DFT results

r²SCAN run on Ni2Pd4As3 (Amm2) finished: shear modulus = 22 GPa, Young's modulus = 64 GPa
r2SCAN+rVV10 run on (101) orthorhombic Cs2MoO4 surface finished: surface energy = 0.3 J/m²